tetragonal Pd$_5$PtAl$_2$ [I4/mmm, No. 139] by RPA@r2SCAN (remark: doubtful: the cell and its end members may not have kept one structure) -> enthalpy of mixing ΔH$_{mix}$ from the Pm$\bar{3}$m end members Pt$_3$Al and Pd$_3$Al -23.25 meV per atom